Simulation summary

We ran MACE-MPA-0 (machine-learned potential) on the P_N defect in monoclinic La3NTe3 (C2/m, monoclinic) (1 out of 4) and found that its substitution energy E_sub is 2.05 eV.
When As substituting for Ge (site 4 of 9) in SnGe9Si2 (Cm) (1 in 27) is calculated with PBEsol (remark: doubtful), the substitution energy E_sub is 0.48 eV.
When the Nb_Ta defect in trigonal HfZrTaSe6 (P3m1, trigonal) (1 out of 4) is calculated with rVV10, the substitution energy E_sub is -0.20 eV.
We ran r2SCAN-L on the Cd_Ga defect in orthorhombic Y3GaO (Cmcm, orthorhombic) (1 out of 6) (remark: doubtful: it includes the strain energy of another functional's geometry) and found that its substitution energy E_sub is 0.90 eV.
When the Sn_In defect (site 1 of 3) in monoclinic In3Ga3P2Sb4 (Cm, monoclinic) (1 out of 9) is calculated with r²SCAN, the substitution energy E_sub is 0.51 eV.
When the Sb_Se defect in cubic ordered Mg0.75Zn0.25Se (P-43m, cubic) (1 out of 16) is calculated with PBEsol, the substitution energy E_sub is 3.24 eV.
We ran PBEsol on Sb substituting for Cr in CrPt5P (P4/mmm) (1 in 4) and found that its substitution energy E_sub is 0.33 eV.
We ran LAK on Bi substituting for Mg (site 1 of 2) in Mg3Pb5S8 (Amm2) (1 in 6) (remark: doubtful: it includes the strain energy of another functional's geometry) and found that its substitution energy E_sub is 3.33 eV.